the reaction HCOOH* → HCOO* + H* on Mo(110) precovered with 6.2 O per nm², 1.12 nm² cell
functional: RPBE//rev-vdW-DF2
remark: the layer rearranges into a higher form than its reference, and a lower one may exist; the barrier may be too high, as the path starts above the reactants' lowest state
forward activation barrier from the adsorbed reactant: 0.22 eV